DFT results

Si0.5Ge0.5(100)-(2 × 1) with singly H-capped dimer atoms and 0.8 × 10¹⁴ cm⁻² of added O, recoil ejection of SiH from the surface, kick along the outward normal to the group SiH as a whole, which has 1 Si-Si, 1 Si-Ge and 1 Si-O bonds to the surface and whose Si lies 1.38 Å below the highest atom, 1.22 nm² cell at 0 K, one trajectory after a recoil of 11.85 eV by r2SCAN molecular dynamics => kinetic energy of the SiH along the normal (at 74.5 fs) 1.08 eV